Calculations on the (11-20) surface of LaNiGa [P63/mmc] (6.4 Å film) with DFT-HSE06 (remark: doubtful: it includes the strain energy of another functional's geometry) yield a surface formation energy of 1.20 J m⁻². Calculations on a sheet of H3OBr [R3m] (1 layer) with HSEsol (remark: doubtful) yield a conduction band minimum below the vacuum level of 2.11 eV.